Calculated properties

## Cu3In2AlO6 (C2/m)
PBE results
volume per atom: 13 Å^3/atom

## WSSe (P-3m1)
r2SCAN+D3(BJ) results
m_h* (harmonic average over directions): 0.748 m0